Calculated properties

| Crystal | Functional | Remark | Result |
|---|---|---|---|
| Tl(0001)/MgWO4(010) (wolframite type) interface | r2SCAN+rVV10 | this method failed a lab check: a work of adhesion's change between two substrates | work of interfacial separation per unit area 0.40 J m-2; metal–substrate work of adhesion Wa (not exceeding 2σ_metal) 0.40 J m-2; equilibrium wetting angle θeq 98 ° |
| monolayer GeS on Cd(10-10) | r2SCAN+rVV10 | - | change in E_vac after adding the 2D layer 0.007 eV |
| Cd0.0625Zn0.9375O/Mg0.1875Zn0.8125O interface, coherently strained to (0001)-oriented GaN | HSE06+SOC | this method failed a lab check: barrier for holes | valence band offset ΔEv (positive if lower in the second layer) 0.153 eV |
| 2D heterostructure ZrS3/SnS | r2SCAN+rVV10 with HSE06 band edges | - | conduction band offset ΔEc (positive if lower in the bottom layer) -1.517 eV |